First-principles data

ScPdCu (space group Cmcm, No. 63); PBEsol; min. optical phonon freq. at Γ (imag. as negative) 77.46 cm⁻¹